First-principles data

## monoclinic GdRuGe2 (P2_1/m)
PBEsol results
total magnetic moment per atom: 1.75 μB per atom

## rhombohedral InAlO3 (R3c), biaxially strained by -1.5% in the (0001) plane, cell otherwise fixed
r²SCAN results
hole effective mass mh* harmonically averaged over directions: 2.319 mₑ
strain energy per atom: 8.344 meV/atom
average of the two in-plane principal stresses (tension taken as positive): -9.053 GPa

## tetragonal Ce2CuRuSi2 (P-4m2), biaxially strained by +1.5% in the (001) plane
PBEsol+SOC results
total magnetic moment per atom: 0.20 μB per atom

## trigonal Nb3Cr8Zn (P3m1)
PBEsol results
cell volume per atom: 13.2 Å³/atom

## monoclinic copper germanium selenide (Cu2GeSe3) (Cm)
PBEsol results
DOS within ~0.4 eV of EF: 0.397 states/eV per atom
polycrystalline shear modulus in the Voigt-Reuss-Hill approximation: 17.13 GPa
modulus of elasticity (Hill average): 47.45 GPa
isotropic Poisson ratio (VRH): 0.385
vL (polycrystal): 4.020 km/s
transverse elastic wave velocity in the polycrystal: 1.740 km/s
lab value: Cu2GeSe3 (Imm2): transverse speed of sound 2.41 km/s (298 K, ultrasonic); Cu2GeSe3 (high-temperature cubic, F-43m): longitudinal speed of sound 4.02 km/s (polycrystal, ultrasonic)

## PtSSe (R-3m), R-3m order with 38% unlike pairs
r²SCAN+D3(BJ) results
density: 8.281 g cm⁻³
mean nearest-neighbor separation: 2.438 Å
a: 3.622 Å
cell parameter along the c axis: 64.83 Å

## RuRe3 (P21/m)
PBEsol results
cell volume per atom: 14.3 Å³/atom

## orthorhombic Mn5FeC2 (Pmn2_1), at a pressure of 4 GPa
r²SCAN results
a: 6.551 Å
unit-cell edge length b: 4.895 Å
cell parameter along the c axis: 4.386 Å
density: 8.373 g cm⁻³
mean nearest-neighbor separation: 1.951 Å
shortest C–neighbor distance in the first coordination shell: 1.927 Å

## rhombohedral Sc2BiSbO6 (R3)
B3LYP results
calculated minimum direct band gap: 4.826 eV

## rhombohedral Al2NP (R3m), biaxially strained by +0.8% in the (10-10) plane
r²SCAN+D3(BJ) results
cell volume per atom: 15.0 Å³/atom

## cubic LiNi3C (Pm-3m)
MS-PBEl results
total magnetic moment per atom: 0.17 μB per atom

## pyrite-type SiO2 (Pa-3)
SOGGA11 results
E_f: -1.89 eV atom⁻¹
lab value: SiO2 (α-quartz): formation enthalpy -910.7 kJ/mol (298 K, assessed for consistency with phase equilibria)

## InAl5As3P3 (P3m1), at 3 GPa
r²SCAN results
calculated electronic band gap: 0.82 eV

## monoclinic ZrVO4 (P2/c), magnetic moments reversed on every other (001) plane
PBEsol results
remark: doubtful: the gap is so narrow that the bands may be crossed or inverted
calculated electronic band gap: 0.05 eV

## YCrRh6 (P4/mmm), on the lattice of YCrPt6
LDA results
DOS within ~0.2 eV of EF: 0.948 states/eV per atom
max. atomic spin moment ms: 0.000 Bohr magnetons

## Cd2GeO4 (I-42d)
PBEsol results
stiffness matrix element C13: 65.32 GPa
stiffness matrix element C33: 103.7 GPa
stiffness matrix element C44: 33.38 GPa
isotropic Poisson ratio (VRH): 0.397
vL (polycrystal): 4.121 km/s
transverse elastic wave velocity in the polycrystal: 1.705 km/s